Calculated properties

Task: estimate the r2SCAN result for Bi1 In2 Sb1 in P4mm, #99 (remark: doubtful: it includes the strain energy of another functional's geometry).
Answer: formation enthalpy -0.01 eV/atom

Q: What does PBEsol+D3 give for the (100) surface plane of ordered HgSe0.8Te0.2 in I-4m2, #119 (film 6.6 angstroms in thickness)?
A: The surface formation energy is 0.42 J/m^2.

Task: estimate the PBEsol result for the (10-10) surface plane of wurtzite zinc(II) sulfide (film 9.8 angstroms in thickness).
Answer: average distance from each atom to its closest neighbor 2.265 Å, vertical distance between the film's topmost and bottommost nuclei 7.997 Å and shortest interatomic distance 2.199 Å

Task: estimate the PBEsol result for the (0001) surface of Fe3Ni2 in R-3m (8.2 Å film).
Answer: WF 3.88 eV